Computed values

[r²SCAN] Hf8C5 (R-3m): mean density of states in a window of roughly ±0.4 eV centred on E_F = 0.371 states/eV per atom
[r²SCAN] Na5C3N6 (Im-3m), neutral Na vacancy (site 2 of 2), 28-atom cell (remark: doubtful: the average over energy may be far from the value at the Fermi level itself, and can even change the other way): mean density of states in a window of roughly ±0.4 eV centred on E_F = 0.504 states/eV per atom
[GGA-PBE] TiP-type zirconium monoarsenide, neutral As antisite on the Zr site (AsZr), periodic cell with 32 atoms: mean density of states in a window of roughly ±0.4 eV centred on E_F = 0.376 states/eV per atom
[vdW-DF-C09] CrB-type nickel monoboride, Cu substitutional on Ni (CuNi), dopant: Cu, 25%: mean density of states in a window of roughly ±0.4 eV centred on E_F = 0.390 states/eV per atom